First-principles data

PBE0-D3(BJ) predicts that the gas-phase reaction Cu(C5Me5) → Cu + C5Me5 has a min. d(Cu-C) to the dissociating ligand, reactant structure of 2.146 Å, an upper end of the range of Cu–C distances to the leaving ligand in the optimized reactant structure of 2.150 Å, a total Mayer-Wiberg bond order to the leaving ligand of 0.63, a sum of Bader atomic charges over the leaving ligand in the reactant of -0.51 e and a vertical electronic dissociation energy (unrelaxed fragments) of 198 kJ/mol.